Simulation summary

Mg2SiGeO6 (space group Cm); r2SCAN meta-GGA (remark: doubtful: the cell and its end members may not have kept one structure); mixing energy relative to MgSiO3 and MgGeO3 in the Cm structure: -34.17 meV/atom